Calculations on the chalcopyrite ZnSnP2 (100) surface with r2SCAN+rVV10 yield a γ_surf of 0.97 J/m^2.

With r2SCAN, we obtain for CaNi3Zn2 (space group P6/mmm) a volume of 14.5 Å³/atom.

With r2SCAN, we obtain for Pr4CuS3 (space group R-3m) a bulk elastic modulus of 78 GPa.

With r2SCAN+rVV10, against HSE06's band edges, we obtain for interstitial H in Sc2Te3 (space group Fddd) a depth ΔE of the deepest defect level from the closer of E_c and E_v of 0.29 eV, a depth of the donor charge transition level from the CBM of 0.29 eV, an acceptor level above the VBM of 0.31 eV and a formation energy of H_i⁺ at the VBM of 1.47 eV.

With r2SCAN, we obtain for MnPt15Se16 (space group No. 42) (remark: with spin-orbit coupling) an E_hull (compound itself excluded from the hull) of 52 meV per atom.

Calculations on the MgB12 (110) surface (space group No. 225) with r2SCAN+rVV10 yield a γ_surf of 2.44 J/m^2.

Calculations on the (011) surface of Y2OS2 (space group P21/c) with r2SCAN yield a γ_surf of 0.83 J/m^2.

Calculations on Ag3SbO4 (space group No. 91) with DD-r2SCANH with spin-orbit coupling yield a theoretical band gap of 1.36 eV.